Computed values

Task: estimate the DFT-r2SCAN result for the ordered MgS$_{0.25}$Se$_{0.75}$(11$\bar{2}$0) surface (P$\bar{6}$m2, No. 187) (t$_{film}$ = 11.1 Å).
Answer: surface energy γ 0.49 J/m2

Task: estimate the DFT-PBEsol result for the ordered In$_{0.6}$Ga$_{0.4}$P$_{0.4}$As$_{0.6}$(11$\bar{2}$0) surface (R3m, No. 160) (t$_{film}$ = 6.2 Å).
Answer: surface energy γ 0.64 J/m2

Task: estimate the rev-vdW-DF2 result for the (100) surface of In (I4/mmm) (8.4 Å film).
Answer: surface energy γ 0.48 J/m2
When In (I4/mmm) is measured, the mean surface energy is 0.63 J/m² (generally measured just below melting point).

Task: estimate the DFT-PBE result for the WTiSi$_{2}$(010) surface (P$\bar{6}$m2, No. 187) (t$_{film}$ = 7.4 Å).
Answer: surface energy γ 2.07 J/m2

Q: What does PET-MAD-S 1.6 (machine-learned potential) give for the Li$_{2}$Au$_{5}$(100) surface (C2/m, No. 12) (t$_{film}$ = 9.4 Å)?
A: The surface energy γ is 0.70 J/m2.

Task: estimate the PET-MAD-S 1.6 (machine-learned potential) result for the HfPdSi(001) surface (Pnma, No. 62) (t$_{film}$ = 3.8 Å).
Answer: surface energy γ 2.32 J/m2

Q: What does rSCAN give for the (001) facet of TiO$_{2}$ (titanium(IV) oxide) (Pnma, No. 62) (t$_{film}$ = 9.0 Å) (remark: doubtful: it includes the strain energy of another functional's geometry)?
A: The surface energy γ is 0.83 J/m2.
In experiments on TiO2 (rutile, P42/mnm), the mean surface energy is 2.2 J/m² (surface enthalpy).

Task: estimate the PET-OMAD-S (machine-learned potential) result for the CaAg(100) surface (Cmcm, No. 63) (t$_{film}$ = 4.0 Å).
Answer: surface energy γ 0.68 J/m2

Task: estimate the LDA+U result for the TiGe$_{2}$O$_{6}$(001) surface (C2, No. 5) (t$_{film}$ = 11.6 Å) (remark: doubtful: it includes the strain energy of another functional's geometry).
Answer: surface energy γ 0.68 J/m2

Q: What does DFT-PBEsol give for the (10-10) surface of Ti3Ta3Ru4Cu2 (P-3m1) (11.4 Å film) (remark: doubtful: it includes the strain energy of another functional's geometry)?
A: The surface energy γ is 2.65 J/m2.

Q: What does DFT-PBE give for the half-Heusler MgPtSb(110) surface (F$\bar{4}$3m, No. 216) (t$_{film}$ = 4.5 Å)?
A: The surface energy γ is 0.82 J/m2.

Q: What does r2SCAN+rVV10 give for the (100) facet of TiAl (titanium monoaluminide) (P4/nmm, No. 129) (t$_{film}$ = 9.8 Å) (remark: doubtful: it includes the strain energy of another functional's geometry)?
A: The surface energy γ is 1.98 J/m2.

Task: estimate the DFT-PBEsol result for the ordered Mg$_{0.5}$Zn$_{0.5}$O(11$\bar{2}$0) surface (P3m1, No. 156) (t$_{film}$ = 6.5 Å).
Answer: surface energy γ 1.23 J/m2

Task: estimate the DFT-PBEsol result for the FeB-type hafnium monosilicide(001) surface (t$_{film}$ = 10.4 Å).
Answer: surface energy γ 2.59 J/m2

Task: estimate the DFT (LDA) result for the Zr$_{2}$Al(101) surface (I4/mcm, No. 140) (t$_{film}$ = 4.2 Å) (remark: doubtful: it includes the strain energy of another functional's geometry).
Answer: surface energy γ 1.90 J/m2

Task: estimate the MACE-MPA-0+D3(BJ) (machine-learned potential) result for the In$_{2}$GaAl$_{3}$N$_{6}$(10$\bar{1}$0) surface (P31m, No. 157) (t$_{film}$ = 4.9 Å).
Answer: surface energy γ 2.00 J/m2

Task: estimate the Vashishta (force field) result for the (0001) surface of α-quartz SiO2 (P3121) (7.4 Å film).
Answer: surface energy γ 0.35 J/m2
Measurements on SiO2 (quartz, P3121) find a mean surface energy of 0.78 J/m² (powder).

Q: What does optB88-vdW give for the RuC$_{2}$(100) surface (Pmmn, No. 59) (t$_{film}$ = 5.1 Å) (remark: doubtful: it includes the strain energy of another functional's geometry)?
A: The surface energy γ is 3.38 J/m2.

Task: estimate the DFT-PBE result for the NbWMo$_{2}$(010) surface (Cmmm, No. 65) (t$_{film}$ = 6.7 Å) (remark: doubtful: it includes the strain energy of another functional's geometry).
Answer: surface energy γ 2.92 J/m2

Task: estimate the DFT (LDA) result for the fcc elemental ruthenium(001) surface (t$_{film}$ = 9.4 Å).
Answer: surface energy γ 3.65 J/m2

Q: What does DFT-PBEsol give for the NaCl-type stannous selenide(110) surface (t$_{film}$ = 12.6 Å)?
A: The surface energy γ is 0.36 J/m2.

Q: What does PET-OMAD-S (machine-learned potential) give for the B1 cadmium(II) selenide(110) surface (t$_{film}$ = 8.0 Å)?
A: The surface energy γ is 0.53 J/m2.

Task: estimate the DFT-PBE result for the (11-20) surface of InGaTe2 (R-3m) (8.5 Å film).
Answer: surface energy γ 0.19 J/m2

Task: estimate the RPBE result for the SrZn$_{2}$Ag(110) surface (P4/mmm, No. 123) (t$_{film}$ = 9.7 Å) (remark: doubtful: it includes the strain energy of another functional's geometry).
Answer: surface energy γ 0.04 J/m2

Q: What does DFT-PBEsol give for the (10$\bar{1}$0) facet of HgS (mercury(II) sulfide) (P6$_{3}$mc, No. 186) (t$_{film}$ = 3.6 Å)?
A: The surface energy γ is 0.23 J/m2.

Q: What does DFT-r2SCAN give for the ordered Al$_{0.4}$In$_{0.2}$Ga$_{0.4}$P$_{0.6}$As$_{0.4}$(010) surface (Cm, No. 8) (t$_{film}$ = 4.0 Å) (remark: doubtful: it includes the strain energy of another functional's geometry)?
A: The surface energy γ is 0.64 J/m2.

Task: estimate the DFT-PBE result for the Ga$_{3}$AsSb$_{2}$(010) surface (Imm2, No. 44) (t$_{film}$ = 12.9 Å).
Answer: surface energy γ 0.45 J/m2

Q: What does DFT-r2SCAN give for the CdH$_{2}$(111) surface (Fm$\bar{3}$m, No. 225) (t$_{film}$ = 17.5 Å) (remark: doubtful: the cells may differ in a second way, such as a distortion that only some of them made, so their differences needn't come from the stated change)?
A: The surface energy γ is -0.62 J/m2.

Q: What does PBE+rVV10L give for the CrSi2-type niobium digermanide(0001) surface (t$_{film}$ = 11.4 Å) (remark: doubtful: it includes the strain energy of another functional's geometry)?
A: The surface energy γ is 2.00 J/m2.

Q: What does DFT-PBE give for the (11-20) surface of Pb2SeTe (R-3m) (6.8 Å film)?
A: The surface energy γ is 0.45 J/m2.

Q: What does DFT-PBE give for the Co2Si-type distrontium germanide(110) surface (t$_{film}$ = 8.8 Å)?
A: The surface energy γ is 0.54 J/m2.

Task: estimate the PBEsol+D3 result for the (10$\bar{1}$0) facet of ZnO (zinc monoxide) (t$_{film}$ = 11.4 Å) (remark: doubtful: it includes the strain energy of another functional's geometry).
Answer: surface energy γ 1.40 J/m2